Simulation summary

Within HSE06 (partly with r2SCAN force constants) + T-matrix and Boltzmann transport, interstitial Pt in 4H-carborundum (4H, q = 0, 1×10²⁰ cm⁻³, T = 300 K, relaxation-time approximation) (remark: the same calculation in r2SCAN missed its lab check; from a small supercell, whose images affect the defect strongly) is found to have a frequency below which phonons contribute 50% of κ_L of 4.6 THz and a Λ_ph at 50% cumulative κ_ph of 83 nm.